{"formula": "BaPb2V6O18", "sg": "C2", "xc": "HSE06", "remark": "doubtful: the cell and its end members may not have kept one structure", "alloy formation enthalpy from the C222 parent compounds BaV₂O₆ and PbV₂O₆ [meV/atom]": -0.036}